Compound & Space group & System & Functional & Remark & Result \\
\hline
Sc$_{2}$Ge$_{2}$Se$_{5}$ & Cm & (0 1 0) face, 8.2 Å thick film & r2SCAN+SOC & doubtful: it includes the strain energy of another functional's geometry & surface energy γ 0.31 J m⁻² \\
NiSiP2 & P-4m2 & neutral Si vacancy, 32-atom cell & r²SCAN & - & mean radial displacement of the defect's first coordination shell (positive outward) -0.568 Å; largest host-atom relaxation distance 2.098 Å \\